orthorhombic Pd4Sc (Imma) / r2SCAN / absorption cross section per particle volume (C_abs/V) for a small sphere immersed in water, 400 to 700 nm 12 μm²/μm³ / absorption cross section per particle volume (C_abs/V) for a small sphere immersed in water, 700 to 1350 nm 4.7 μm²/μm³
tetragonal Pd4TiZr5 (P4/mmm) / r2SCAN / absorption cross section per particle volume (C_abs/V) for a small sphere immersed in water, 400 to 700 nm 23 μm²/μm³ / absorption cross section per particle volume (C_abs/V) for a small sphere immersed in water, 700 to 1350 nm 4.2 μm²/μm³
tetragonal Au2Ca3 (P4/mbm) / r2SCAN / absorption cross section per particle volume (C_abs/V) for a small sphere immersed in water, 400 to 700 nm 50 μm²/μm³ / absorption cross section per particle volume (C_abs/V) for a small sphere immersed in water, 700 to 1350 nm 4.8 μm²/μm³
orthorhombic Pd8SSn2 (Immm) / r2SCAN / absorption cross section per particle volume (C_abs/V) for a small sphere immersed in water, 400 to 700 nm 20 μm²/μm³ / absorption cross section per particle volume (C_abs/V) for a small sphere immersed in water, 700 to 1350 nm 5.3 μm²/μm³
cubic Ce6Mg23Sb (Fm-3m) / r2SCAN / absorption cross section per particle volume (C_abs/V) for a small sphere immersed in water, 400 to 700 nm 18 μm²/μm³ / absorption cross section per particle volume (C_abs/V) for a small sphere immersed in water, 700 to 1350 nm 4.9 μm²/μm³
HfIr4Zn2Ga (P4/mmm) / r2SCAN / absorption cross section per particle volume (C_abs/V) for a small sphere immersed in water, 400 to 700 nm 11 μm²/μm³ / absorption cross section per particle volume (C_abs/V) for a small sphere immersed in water, 700 to 1350 nm 6.5 μm²/μm³
LaIrC2 (Cc) / r2SCAN / absorption cross section per particle volume (C_abs/V) for a small sphere immersed in water, 400 to 700 nm 10 μm²/μm³ / absorption cross section per particle volume (C_abs/V) for a small sphere immersed in water, 700 to 1350 nm 2.5 μm²/μm³
monoclinic BiLa6P2S3 (C2/m) / r²SCAN+rVV10 / absorption cross section per particle volume (C_abs/V) for a small sphere immersed in water, 400 to 700 nm 11 μm²/μm³ / absorption cross section per particle volume (C_abs/V) for a small sphere immersed in water, 700 to 1350 nm 20 μm²/μm³
trigonal cuprous hexafluoroantimonate (P-31c) / r2SCAN / absorption cross section per particle volume (C_abs/V) for a small sphere immersed in water, 400 to 700 nm 12 μm²/μm³ / absorption cross section per particle volume (C_abs/V) for a small sphere immersed in water, 700 to 1350 nm 16 μm²/μm³
tetragonal Hf2InTi (I4/mmm) / r2SCAN / absorption cross section per particle volume (C_abs/V) for a small sphere immersed in water, 400 to 700 nm 15 μm²/μm³ / absorption cross section per particle volume (C_abs/V) for a small sphere immersed in water, 700 to 1350 nm 4.7 μm²/μm³
tetragonal Cr2Nb3Ru (P4/mmm) / r2SCAN / absorption cross section per particle volume (C_abs/V) for a small sphere immersed in water, 400 to 700 nm 8.2 μm²/μm³ / absorption cross section per particle volume (C_abs/V) for a small sphere immersed in water, 700 to 1350 nm 3.7 μm²/μm³
Sc3AgN (Imma) / r2SCAN / absorption cross section per particle volume (C_abs/V) for a small sphere immersed in water, 400 to 700 nm 17 μm²/μm³ / absorption cross section per particle volume (C_abs/V) for a small sphere immersed in water, 700 to 1350 nm 7.4 μm²/μm³
trigonal CHf2 (P-3m1) / r2SCAN / absorption cross section per particle volume (C_abs/V) for a small sphere immersed in water, 400 to 700 nm 16 μm²/μm³ / absorption cross section per particle volume (C_abs/V) for a small sphere immersed in water, 700 to 1350 nm 9.4 μm²/μm³
rhombohedral Al3Au4Sc (R-3m) / r2SCAN / absorption cross section per particle volume (C_abs/V) for a small sphere immersed in water, 400 to 700 nm 15 μm²/μm³ / absorption cross section per particle volume (C_abs/V) for a small sphere immersed in water, 700 to 1350 nm 3.9 μm²/μm³
RuPt2Au (R-3m) / r2SCAN / absorption cross section per particle volume (C_abs/V) for a small sphere immersed in water, 400 to 700 nm 11 μm²/μm³ / absorption cross section per particle volume (C_abs/V) for a small sphere immersed in water, 700 to 1350 nm 2.2 μm²/μm³
RuSbTe (Pmn21) / r2SCAN / absorption cross section per particle volume (C_abs/V) for a small sphere immersed in water, 400 to 700 nm 6.5 μm²/μm³ / absorption cross section per particle volume (C_abs/V) for a small sphere immersed in water, 700 to 1350 nm 2.8 μm²/μm³
YScCu2Sn2 (P3m1) / r2SCAN / absorption cross section per particle volume (C_abs/V) for a small sphere immersed in water, 400 to 700 nm 14 μm²/μm³ / absorption cross section per particle volume (C_abs/V) for a small sphere immersed in water, 700 to 1350 nm 2.8 μm²/μm³
orthorhombic As2Pt3 (Ibam) / r2SCAN / absorption cross section per particle volume (C_abs/V) for a small sphere immersed in water, 400 to 700 nm 14 μm²/μm³ / absorption cross section per particle volume (C_abs/V) for a small sphere immersed in water, 700 to 1350 nm 4.1 μm²/μm³
Ti3Nb (I4/mmm) / r2SCAN / absorption cross section per particle volume (C_abs/V) for a small sphere immersed in water, 400 to 700 nm 14 μm²/μm³ / absorption cross section per particle volume (C_abs/V) for a small sphere immersed in water, 700 to 1350 nm 5.0 μm²/μm³
cubic Ir3Sn7 (Im-3m) / r2SCAN / absorption cross section per particle volume (C_abs/V) for a small sphere immersed in water, 400 to 700 nm 7.2 μm²/μm³ / absorption cross section per particle volume (C_abs/V) for a small sphere immersed in water, 700 to 1350 nm 2.9 μm²/μm³
orthorhombic Ba3In3Rh2 (Cmcm) / r2SCAN / absorption cross section per particle volume (C_abs/V) for a small sphere immersed in water, 400 to 700 nm 25 μm²/μm³ / absorption cross section per particle volume (C_abs/V) for a small sphere immersed in water, 700 to 1350 nm 6.8 μm²/μm³
orthorhombic Pb5Rh4 (Fmmm) / r2SCAN / absorption cross section per particle volume (C_abs/V) for a small sphere immersed in water, 400 to 700 nm 14 μm²/μm³ / absorption cross section per particle volume (C_abs/V) for a small sphere immersed in water, 700 to 1350 nm 3.1 μm²/μm³
Ca3ScIn12 (P4/mmm) / r2SCAN / absorption cross section per particle volume (C_abs/V) for a small sphere immersed in water, 400 to 700 nm 12 μm²/μm³ / absorption cross section per particle volume (C_abs/V) for a small sphere immersed in water, 700 to 1350 nm 2.2 μm²/μm³
tetragonal InLa2Sn8 (P4/mmm) / r2SCAN / absorption cross section per particle volume (C_abs/V) for a small sphere immersed in water, 400 to 700 nm 12 μm²/μm³ / absorption cross section per particle volume (C_abs/V) for a small sphere immersed in water, 700 to 1350 nm 2.7 μm²/μm³
tetragonal Al2GaV5 (I4/mmm) / r2SCAN / absorption cross section per particle volume (C_abs/V) for a small sphere immersed in water, 400 to 700 nm 12 μm²/μm³ / absorption cross section per particle volume (C_abs/V) for a small sphere immersed in water, 700 to 1350 nm 4.5 μm²/μm³
tetragonal AlBNb4 (P4/mcc) / r2SCAN / absorption cross section per particle volume (C_abs/V) for a small sphere immersed in water, 400 to 700 nm 12 μm²/μm³ / absorption cross section per particle volume (C_abs/V) for a small sphere immersed in water, 700 to 1350 nm 3.4 μm²/μm³
tetragonal Sc4ZnZr (P4/mmm) / r2SCAN / absorption cross section per particle volume (C_abs/V) for a small sphere immersed in water, 400 to 700 nm 22 μm²/μm³ / absorption cross section per particle volume (C_abs/V) for a small sphere immersed in water, 700 to 1350 nm 6.0 μm²/μm³
tetragonal InPt4Sr2Zn3 (P-4m2) / r2SCAN / absorption cross section per particle volume (C_abs/V) for a small sphere immersed in water, 400 to 700 nm 23 μm²/μm³ / absorption cross section per particle volume (C_abs/V) for a small sphere immersed in water, 700 to 1350 nm 4.8 μm²/μm³
rhombohedral B12Ce8Re13 (R-3m) / r2SCAN / absorption cross section per particle volume (C_abs/V) for a small sphere immersed in water, 400 to 700 nm 10 μm²/μm³ / absorption cross section per particle volume (C_abs/V) for a small sphere immersed in water, 700 to 1350 nm 3.7 μm²/μm³
orthorhombic CaIn5Pd3 (Cmcm) / r2SCAN / absorption cross section per particle volume (C_abs/V) for a small sphere immersed in water, 400 to 700 nm 22 μm²/μm³ / absorption cross section per particle volume (C_abs/V) for a small sphere immersed in water, 700 to 1350 nm 4.2 μm²/μm³
orthorhombic Sc3Sn2Zr (Cmmm) / r2SCAN / absorption cross section per particle volume (C_abs/V) for a small sphere immersed in water, 400 to 700 nm 16 μm²/μm³ / absorption cross section per particle volume (C_abs/V) for a small sphere immersed in water, 700 to 1350 nm 5.5 μm²/μm³
orthorhombic IrMg2P2Ru (Ibam) / r2SCAN / absorption cross section per particle volume (C_abs/V) for a small sphere immersed in water, 400 to 700 nm 13 μm²/μm³ / absorption cross section per particle volume (C_abs/V) for a small sphere immersed in water, 700 to 1350 nm 7.5 μm²/μm³